Calculated properties

At the vdW-DF2 level, methanol adsorbed on clean Ir(111) (adsorbed without dissociation, 0.98/nm²) shows a shortest interfacial O-Ir bond, adsorbate O to substrate Ir of 2.41 angstrom.